DFT results

Formula & Symmetry & Theory & Remark & Result \\
\hline
La$_3$Sn$_2$Y & #72 & DFT-r2SCAN & - & single-crystal elastic constant C44 23.7 GPa; single-crystal elastic constant C55 16.8 GPa; single-crystal elastic constant C66 24.1 GPa \\
Y2MoSiO8 & I-4 & DFT-r2SCAN & elastically unstable & single-crystal elastic constant C11 246 GPa; single-crystal elastic constant C12 173 GPa; single-crystal elastic constant C13 100 GPa; single-crystal elastic constant C33 246 GPa; single-crystal elastic constant C44 24.9 GPa; single-crystal elastic constant C66 49.9 GPa \\
La3Pd4Si2 & C2/m & DFT-r2SCAN & - & single-crystal elastic constant C46 -4.4 GPa \\
CoMn$_2$ & #139 & DFT-r2SCAN & - & single-crystal elastic constant C11 200 GPa; single-crystal elastic constant C12 93.9 GPa; single-crystal elastic constant C13 70.7 GPa; single-crystal elastic constant C33 223 GPa; single-crystal elastic constant C44 119 GPa; single-crystal elastic constant C66 120 GPa \\
Ag$_4$Pt & #12 & DFT-r2SCAN & - & single-crystal elastic constant C46 12.6 GPa \\
potassium tetraperoxoniobate & #121 & DFT-r2SCAN & - & single-crystal elastic constant C11 89.1 GPa; single-crystal elastic constant C12 28.6 GPa; single-crystal elastic constant C13 16.9 GPa; single-crystal elastic constant C33 54.3 GPa; single-crystal elastic constant C44 12.7 GPa; single-crystal elastic constant C66 16.9 GPa \\
BiGaIn$_2$S$_6$ & #11 & r2SCAN+rVV10 & - & single-crystal elastic constant C46 -1.5 GPa \\
Co$_4$TiZr & #216 & DFT-r2SCAN & - & single-crystal elastic constant C11 246 GPa; single-crystal elastic constant C12 132 GPa; single-crystal elastic constant C44 91.1 GPa \\
B$_4$Ir$_4$Mg & #86 & DFT-r2SCAN & - & single-crystal elastic constant C11 255 GPa; single-crystal elastic constant C12 187 GPa; single-crystal elastic constant C13 213 GPa; single-crystal elastic constant C33 409 GPa; single-crystal elastic constant C44 69.3 GPa; single-crystal elastic constant C66 109 GPa \\
Au$_3$O$_6$Sc & #2 & DFT-r2SCAN & - & single-crystal elastic constant C45 -28.9 GPa; single-crystal elastic constant C46 -14.7 GPa; single-crystal elastic constant C56 39.1 GPa \\
PPd$_5$Y & #123 & DFT-r2SCAN & - & single-crystal elastic constant C11 214 GPa; single-crystal elastic constant C12 151 GPa; single-crystal elastic constant C13 104 GPa; single-crystal elastic constant C33 242 GPa; single-crystal elastic constant C44 34.6 GPa; single-crystal elastic constant C66 78.6 GPa \\
CN$_6$Si$_4$Y$_2$ & #14 & DFT-r2SCAN & - & single-crystal elastic constant C44 109 GPa; single-crystal elastic constant C55 122 GPa; single-crystal elastic constant C66 100 GPa; single-crystal elastic constant C15 -10.9 GPa; single-crystal elastic constant C25 19.8 GPa; single-crystal elastic constant C35 1.4 GPa \\
hexagonal lithium iodide & - & r2SCAN+rVV10 & - & single-crystal elastic constant C11 24.4 GPa; single-crystal elastic constant C12 14.1 GPa; single-crystal elastic constant C13 12.4 GPa; single-crystal elastic constant C33 27.1 GPa; single-crystal elastic constant C44 4.8 GPa \\
Cu$_2$Ga$_2$Zn$_7$ & #12 & DFT-r2SCAN & elastically unstable & single-crystal elastic constant C11 138 GPa; single-crystal elastic constant C12 61.8 GPa; single-crystal elastic constant C13 87.8 GPa; single-crystal elastic constant C22 119 GPa; single-crystal elastic constant C23 81.1 GPa; single-crystal elastic constant C33 125 GPa \\
brezinaite (Cr$_3$S$_4$) & #12 & DFT-r2SCAN & - & single-crystal elastic constant C44 59.9 GPa; single-crystal elastic constant C55 53.7 GPa; single-crystal elastic constant C66 20.6 GPa; single-crystal elastic constant C15 -7.7 GPa; single-crystal elastic constant C25 10.1 GPa; single-crystal elastic constant C35 5.8 GPa \\
AlPt$_4$Sc$_2$Si & #38 & DFT-r2SCAN & - & single-crystal elastic constant C44 102 GPa; single-crystal elastic constant C55 57.9 GPa; single-crystal elastic constant C66 88.6 GPa \\